DFT results

formula	space group	case	functional	remark	result
Y₂Pt₂In₃	C2/m	(001) surface, 20.3 Å film	LDA	-	DOS within ~0.2 eV of EF 0.646 states/eV per atom
Si₄GeSn₃	Cmm2	-	r2SCAN+SOC	-	DOS within ~0.4 eV of EF 0.049 states/eV per atom
rock-salt indium monoselenide	-	Ru_In center, 1 in 16	BEEF-vdW	-	DOS within ~0.4 eV of EF 0.425 states/eV per atom
EuFe₂Si₂	I4/mmm	(101) surface, 7.3 Å film	PET-OMat-S (machine-learned potential)	-	E_surf 1.72 J/m^2
ZnGeO3	Pnma	In substituting for Zn, 1 in 8	SOGGA11	-	theoretical widest band gap in the vicinity of the Fermi level 1.983 eV; theoretical energy gap between occupied and unoccupied states 0.000 eV
CsSnBiI₆	P3̄1c	-	PBEsol	-	electron effective mass m* 0.56 m₀
Ca3Pt7Zn2	C2/m	Al substituting for Zn, 1 in 6	HSE06	doubtful: it includes the strain energy of another functional's geometry	substitution energy -1.12 eV
MnBiVO₅	P1̄	-	EV93	-	maximum site-projected spin moment 4.454 Bohr magnetons
Co₄Cu₃Ag₃Al₄	P1̄	-	r2SCAN	-	mass per unit volume 7.838 g/cm³; ⟨dNN⟩ 2.477 Å; a-axis length 4.591 Å; cell parameter along the b axis 5.605 Å; c-axis lattice parameter 7.889 Å; average bond length from Ag to its 12 closest atoms 2.706 Å
Ta₂Ru	P4/mmm	(110) surface, 4.5 Å film	BEEF-vdW	doubtful	DOS within ~0.2 eV of EF 1.099 states/eV per atom
InAlSe₂	P1̄	(100) surface, 4.9 Å film	HSE06	-	ionization potential 5.47 eV
Ca₃PClI₂	P4/mmm	-	HSE06	-	volume 31.6 Å³ per atom
CuAg₃Ge₂S₆	P1	-	PBEsol	-	enthalpy of formation -0.26 eV/atom
Zn₅S₂Te₃	I4̄m2	(100) surface, 6.2 Å film	HSE12s	-	ionization potential 5.68 eV
WMoS₃Se	Pmn2₁	nanosheet, 1 layer	HSE06+D3	-	⟨dNN⟩ 2.404 Å; distance between the outermost atomic planes 3.257 Å; a-axis length 3.175 Å; cell parameter along the b axis 5.493 Å
SrPtGa	P-6m2	(11-20) surface, 10.8 Å film	r2SCAN	-	E_surf 0.92 J/m^2